Calculated properties

Task: estimate the HSE06 ΔSCF on r²SCAN+rVV10 geometries result for a C atom (bonded to 3 H and C; one of 2 alike) of intact adsorbed AlMe2(OiPr) on amorphous SiO₂ with 4.1 OH groups/nm² (coverage 0.69 per nm²) (remark: its lab check passed, but had no case like this; one small patch, and a learned potential made the glass; the surface is metastable, as it has a lower form; at best metastable, as a reacted form is lower).
Answer: C 1s BE (vs. E_vac of the adsorbate-free surface, one-point calibration to experiment) 290.59 eV